crystal  space group  functional  calculated band gap [eV]
FeVMoO7  P63  r2SCAN+U  2.7